Computed values

Crystal	Space group	System	Method	Remark	Result
In2Ga2AlAs5 (indium gallium aluminum arsenide)	I-4m2, no. 119	-	PET-OMat-S (machine-learned potential)	-	incompressibility 56 GPa
Ti6Ga2C (titanium gallium carbide)	P4/mmm, no. 123	+1% uniaxial strain along [001]	LAK	-	electronic density of states near the Fermi level (within about 0.2 eV) 0.925 states/eV per atom
InGa3As4	Pmm2	-0.5% biaxial strain in the (010) plane	r²SCAN	without LO-TO splitting	highest optical phonon frequency at Γ 267 1/cm
PdPtAgIn intermetallic	I4/mmm, no. 139	-	AM05	-	electronic density of states near the Fermi level (within about 0.2 eV) 0.324 states/eV per atom
In2AgNaSe3Te	P1, no. 1	-	PBEsol	-	mh* (harmonic average over directions) 0.216 m_0; G_VRH 9.70 GPa; Young's modulus E in the Hill approximation 26.13 GPa; ω_max(Γ) of the simulation cell 214.1 1/cm; Poisson's ratio (Hill) 0.347; isotropic aggregate VP 2.868 km/s
ScRhPdCu intermetallic	Pmmm, no. 47	-	r²SCAN	-	e-ph coupling constant 0.231; mean free path of electrons at 300 K 10.02 nm
TiAl	P4/mmm	on the lattice of MnAl	LDA	without LO-TO splitting	highest optical phonon frequency at Γ 460 1/cm
Ga3AlP4 (gallium aluminum phosphide)	R3m, no. 160	-2.4% uniaxial strain along [0001], other dimensions held	HSE06	-	calculated band gap Eg 2.0 eV
Cs2SrMg2S4 (cesium strontium magnesium sulfide)	C2/m, no. 12	-	PBEsol0	-	calculated band gap Eg 4.3 eV
Hg2Mg2SeS3	Pm, no. 6	-	r²SCAN	-	cell volume per atom 25 Å^3/atom
BaZnIn2Ge (barium zinc indium germanide)	Imm2, no. 44	-	PBEsol	-	electronic density of states near the Fermi level (within about 0.2 eV) 0.296 states/eV per atom; directionally averaged bare plasma frequency 3.466 eV; product of resistivity and electron mean free path, averaged over directions 29.64 10⁻¹⁶ Ω m²
Ti2N	P-3m1	+3.6% shear strain between [11-20] and [1-100]	MACE-MPA-0 (machine-learned potential)	-	min. optical phonon freq. at Γ (imag. as negative) 181.4 1/cm